Crystal, Space group, System, Functional, Remark, Result
2H-MoTe2, P63/mmc, +1% biaxial strain in the (0001) plane, rev-vdW-DF2, -, lowest optical phonon at the zone centre (negative if imaginary) 25.56 cm⁻¹
VN, "P6_3/mmc, #194", under biaxial strain of +1% in the (0001) plane, GFN1-xTB (tight binding), -, lowest optical phonon at the zone centre (negative if imaginary) 185.7 cm⁻¹
Mg3CdO4, Pm-3m, +2% biaxial strain in the (001) plane, DFT-PBEsol, -, lowest optical phonon at the zone centre (negative if imaginary) 125.2 cm⁻¹; mean electronic relative permittivity 4.009; long-wavelength refractive index (mean over directions) 2.002; birefringence (extraordinary less ordinary index) -0.015
Sc3InN4, "Cmmm, #65", under biaxial strain of +2.4% in the (001) plane, DFT-PBEsol, -, lowest optical phonon at the zone centre (negative if imaginary) 126.1 cm⁻¹
Ga2TeSe, "P3m1, #156", under biaxial strain of +1.6% in the (0001) plane, PBE+D3(BJ), -, lowest optical phonon at the zone centre (negative if imaginary) 21.74 cm⁻¹
ZrTi3Si4, "Pmm2, #25", -, MACE-MPA-0 (machine-learned potential), -, lowest optical phonon at the zone centre (negative if imaginary) 86.29 cm⁻¹
alpha-MoB2, -, under biaxial strain of -3% in the (0001) plane, BLYP, -, lowest optical phonon at the zone centre (negative if imaginary) 261.5 cm⁻¹
zincblende SiGe, -, under biaxial strain of -1.2% in the (110) plane, DFT-PBE, -, lowest optical phonon at the zone centre (negative if imaginary) 405.6 cm⁻¹
TaSbSe5, "Cmcm, #63", -, SevenNet-l3i5 (machine-learned potential), -, lowest optical phonon at the zone centre (negative if imaginary) -87.50 cm⁻¹
SnPbSSe, R3m, -, DFT-r2SCAN, -, lowest optical phonon at the zone centre (negative if imaginary) 28.04 cm⁻¹
SnSSe, P63mc, -0.75% biaxial strain in the (0001) plane, PBE+D3, -, lowest optical phonon at the zone centre (negative if imaginary) 22.79 cm⁻¹
chalcopyrite LiInTe2, "I-42d, #122", under biaxial strain of +4.5% in the (001) plane, SevenNet-l3i5 (machine-learned potential), -, lowest optical phonon at the zone centre (negative if imaginary) 39.83 cm⁻¹
Rb2TiF6, "P-3m1, #164", lattice fixed to that of Rb2HfF6, DFT-PBE, -, lowest optical phonon at the zone centre (negative if imaginary) 42.12 cm⁻¹; mean electronic relative permittivity 2.191; long-wavelength refractive index (mean over directions) 1.480; birefringence (extraordinary less ordinary index) -0.020
CdCl2, -, 2D slab, DFT-PBE, -, lowest optical phonon at the zone centre (negative if imaginary) 118.2 cm⁻¹
Ni3Cu5, "P2/m, #10", -, EAM (force field), -, lowest optical phonon at the zone centre (negative if imaginary) 80.35 cm⁻¹
tetragonal ZrO2, -, sheared by +1.5% between the [001] and [100] axes, rigid-ion Morse (force field), doubtful: this method may have relaxed the cell to another structure than the given one, lowest optical phonon at the zone centre (negative if imaginary) 205.7 cm⁻¹
cubic CsPbF3, Pm-3m, +1% uniaxial strain along [001], DFT-PBEsol, -, lowest optical phonon at the zone centre (negative if imaginary) -80.13 cm⁻¹
InGaAl2P4, "P3m1, #156", "+3% equibiaxial strain in (0001), other strain components zero", PET-OMat-S (machine-learned potential), -, lowest optical phonon at the zone centre (negative if imaginary) 57.39 cm⁻¹
TiSi2C3, "P6_3mc, #186", -, PET-MAD-S 1.6 (machine-learned potential), -, lowest optical phonon at the zone centre (negative if imaginary) 91.07 cm⁻¹
wurtzite CdS, "P6_3mc, #186", under biaxial strain of -2.4% in the (0001) plane, revTPSS, -, lowest optical phonon at the zone centre (negative if imaginary) 36.18 cm⁻¹
NaSr2SiI, "P4mm, #99", sheared by +2.25% between the [100] and [001] axes, DFT-PBEsol, -, lowest optical phonon at the zone centre (negative if imaginary) 41.85 cm⁻¹
BaFCl, "F-43m, #216", -, PET-OMAD-S (machine-learned potential), -, lowest optical phonon at the zone centre (negative if imaginary) 72.39 cm⁻¹
GeSi3, "Imm2, #44", "+1.5% equibiaxial strain in (010), other strain components zero", Tersoff (force field), -, lowest optical phonon at the zone centre (negative if imaginary) 130.7 cm⁻¹
PbV3O8, "Cmmm, #65", -, DFT-PBEsol, -, lowest optical phonon at the zone centre (negative if imaginary) -137.2 cm⁻¹